DFT results

| Compound | Space group | System | Functional | Activation energy for sodium vacancy hopping [eV] |
|---|---|---|---|---|
| NaAcO2 | I41/amd | ion: Na, by: vacancy, directions: 1 | r²SCAN (on a learned potential's structures, which DFT didn't relax again where its forces were small, with any size correction from that potential's own relaxations) | 0.63 |
| NaVWO6 | P3, No. 143 | ion: Na, by: vacancy, directions: 1 | r²SCAN (on a learned potential's structures, which DFT didn't relax again where its forces were small, with any size correction from that potential's own relaxations) | 1.18 |